DFT results

[r²SCAN + T-matrix and Boltzmann transport] β-Si3N4 [P63/m], P on Si's site, charge +1, no free-carrier scattering, 1e20 defects/cm³ (remark: this method missed its lab check on dopants that give free carriers; the defect's scattering is probably a little low; this method makes the pure crystal's conductivity far too high): average defect scattering rate of 2 THz phonons from the force-constant difference alone = 0.031 ns⁻¹, average defect scattering rate of 3 THz phonons from the force-constant difference alone = 0.38 ns⁻¹, average defect scattering rate of 4 THz phonons from the force-constant difference alone = 0.64 ns⁻¹, average defect scattering rate of 6 THz phonons from the force-constant difference alone = 3.6 ns⁻¹, average defect scattering rate of 8 THz phonons from the force-constant difference alone = 12 ns⁻¹, average defect scattering rate of 12 THz phonons from the force-constant difference alone = 24 ns⁻¹
[LC-ωPBE-D3(BJ)/SMD//B3LYP-D4] aqueous-phase scission of the silicon–oxygen bond in Si(OH)3-OSi(OH)F2 (a molecular model for SiO2) by the HF2⁻ ion, 3 further explicit waters, etchant at 1 mol/L, associative path (remark: this method missed its lab check): G(reactant complex) − G(separated reactants) at 25 °C = -0.6 kJ/mol, Gibbs energy of activation Δ‡G for TS1 measured from the isolated reactants (formation of the Si-F bond, 25 °C) = 30.3 kJ/mol, G(adduct intermediate) − G(separated reactants) at 25 °C = 10.8 kJ/mol, free energy of the second transition state (Si–O bond breaking and hydrogen transfer) with respect to the isolated reactants at 25 °C = 38.9 kJ/mol, Gibbs energy ΔG of the post-reactive complex relative to the reactants at infinite separation (25 °C) = -5.9 kJ/mol
[r²SCAN] alpha-quartz SiO2 [#154], vacancy-Zr pair (VO–ZrSi), charge 0 (remark: such values missed their lab check; the frozen core may make Si's shifts 10 to 20% too large): Si 2p initial-state CLS (binding-energy scale, perfect-crystal reference) of one atom at a distance of 2.1 Å from the defect centre = -0.97 eV, Si 2p initial-state CLS (binding-energy scale, perfect-crystal reference) of one atom at a distance of 3.4 Å from the defect centre = -0.17 eV, initial-state Si 2p BE shift vs. the perfect crystal (avg. of 2 atoms, 3.8 Å from defect center) = -0.16 eV
[PBEsol] Ge-doped polar orthorhombic (Pca2_1) ZrO2 with Ge on 3.12% of the cation sites and uncompensated vacancies on 1.56% of the O sites, stress-free, one quasi-random Zr31GeO63 cell, single domain, axis 1 the long one and 3 along the polarization as counted from fluorite (remark: not checked against measurements): elastic modulus C44 = 78 GPa, elastic modulus C55 = 78 GPa, elastic modulus C66 = 108 GPa
[rev-vdW-DF2//r²SCAN+rVV10] otherwise H-covered Si(001)-2×1, reaction SiH2Cl2(g) → SiH2Cl* + Cl* (dissociative adsorption) at the two atoms of one dimer (bare Ge and bare Ge), 2.36 nm² cell (remark: r2SCAN+rVV10 missed its lab check on barriers): activation energy with respect to the adsorbed reactant = 0.38 eV, relative energy of the transition state (zero = separated reactants) = -0.01 eV, E_a,rev = 1.43 eV, overall reaction barrier, maximum energy rise from any state to a subsequent state = 0.38 eV
[r²SCAN ΔSCF] amorphous In-Ga-Zn oxide (In:Ga:Zn = 1:4:1), metal with a share of the trapped electrons at an O vacancy (charge 0) (remark: not checked against measurements; a learned potential made the glass; some sites include a lasting rearrangement of the glass): ΔE_B(Ga 2p) relative to the Ga average in the defect-free film (mean of 13 sites where the atom is Ga) = -0.27 eV, Ga 2p binding energy minus its mean value in the defect-free film (minimum over 13 Ga sites) = -0.94 eV, Ga 2p chemical shift with respect to the average Ga 2p binding energy in the defect-free film, highest of 13 sites where that atom is gallium = 0.14 eV, 1-sigma scatter of the Ga 2p core-electron binding energy shift (ΔCEBE) across 13 sites where the atom concerned is gallium = 0.26 eV, mean Ga 2p core-level binding-energy shift over the 9 sites bonded to 3 O (relative to the Ga mean in the defect-free film) = -0.26 eV, mean Ga 2p core-level binding-energy shift over the 4 sites bonded to 4 O (relative to the Ga mean in the defect-free film) = -0.31 eV
[DD-PBE0 on HSE06 geometries] wurtzite ZnO, N-F pair (NO–FO), charge +1, spin 1/2, about Cs symmetry, nucleus: Zn with 3 O at 1.95 to 1.97 Å and 1 N at 2.03 Å, 2.03 Å from the atom with the most spin, mean of 2 alike (remark: the isotropic part lacks core polarization): a_iso(⁶⁷Zn) = -1.33 MHz, axial component (A∥ − A_iso)/2 of the ⁶⁷Zn hyperfine tensor = 8.25 MHz
[PBEsol ΔSCF on r²SCAN+rVV10 geometries] bare a-InGaZnO4, surface Zn atom (bonded to 3 O, and to N of the adsorbate; 1.5 Å below the adsorbate-free surface's top heavy atom) beside intact adsorbed trisilylamine, coverage 0.86 per nm² (remark: its lab check passed, but had no case like this; one small patch, and a learned potential made the glass; at best metastable, as a reacted form is lower): Zn 2p3/2 binding energy shift relative to the substrate peak = 0.28 eV
[HSE06] zinc-blende AlAs [#216], Ni interstitial (Ni_{i}), neutral (remark: rough, as an atom is too loosely held to be harmonic): spring constant along the Ni–As axis for each of the 3 nearest As atoms = 3.7 eV/Å², spring constant along the Ni–Al axis for each of the 3 nearest Al atoms = 2.2 eV/Å²
[B2GP-PLYP-D3(BJ)//ωB97X-D3(BJ)] gas-phase dissociative ionization e⁻ + TiCp2Me → TiCpMe + Cp⁺ + 2 e⁻ (remark: not checked against measurements): 0 K thermochemical threshold energy = 12.30 eV
[HSE06 ΔSCF on r²SCAN geometries] diamond cubic Si [#227], Pd interstitial (Pd_{i}), charge 0, atom: Si with 4 Si at 2.33 to 2.41 Å and 1 Pd at 2.48 Å, 2.5 Å from the defect (remark: such values missed their lab check; one k-point can split like atoms by about 0.3 eV; the frozen core may make Si's shifts 10 to 20% too large): Si 2p core-electron binding energy shift (ΔCEBE) relative to the pristine lattice = 0.08 eV
[r²SCAN+rVV10] ZnF2(110), reaction Zn* + F* + SiBr4(g) → ZnBr* + SiFBr3(g) at a top Zn atom (originally bonded to 5 F), 1.65 nm² cell (remark: not checked against measurements): reaction energy ΔE for taking up the ligand = -0.97 eV